Calculated properties

* 4H-SiC, Mn replacing C, site 2a, first coordination shell 4 × Si, average site–Si distance 1.89 Å: G0W0 from r²SCAN + r²SCAN relaxation energies (remark: less sure for a partly filled d or f shell; the host's gap may be too narrow; not converged with the cell's size; not checked against measurements) transition level above valence band (0/-1) 2.71 eV